1. Si [Fd-3m], ordered alloy with Ge on 1 of 16 Si sites, charge-neutral Si15Ge cell with F-43m symmetry, under [111] uniaxial tensile stress, remaining stresses zero: DFT-r2SCAN strain energy (at 1% tensile strain) 1.2 meV/atom, strain energy (at 2.5% tensile strain) 7.4 meV/atom, strain energy (at 5% tensile strain) 28.7 meV/atom, strain energy (at 7.5% tensile strain) 62.5 meV/atom, strain energy (at 10% tensile strain) 107.1 meV/atom, strain energy (at 12.5% tensile strain) 160.4 meV/atom